Simulation summary

Ta2PtAl3 [P3m1, No. 156]; vdW-DF-cx (remark: doubtful: it includes the strain energy of another functional's geometry); ΔH_f: -0.22 eV per atom
CdWN2 [P6_3/mmc, No. 194]; PET-OMAD-S (machine-learned potential); ΔH_f: -0.23 eV per atom
Sr2NiCuSb2 [P-6m2, No. 187]; MACE-MPA-0 (machine-learned potential); ΔH_f: -0.67 eV per atom
Cd3Hg2STe4 [R3m, No. 160]; PET-OMAD-S (machine-learned potential); ΔH_f: -0.29 eV per atom
Zr5Zn [P-62m, No. 189]; OFR2; ΔH_f: -0.02 eV per atom
Sc3Co2PdAg3Zn3 [Imm2]; HSE (remark: doubtful); ΔH_f: -0.37 eV per atom
PtCu4 [I4/m]; r²SCAN; ΔH_f: -0.11 eV per atom
BaSr3H4As4 [Imm2, No. 44]; PET-MAD-S 1.6 (machine-learned potential); ΔH_f: -0.79 eV per atom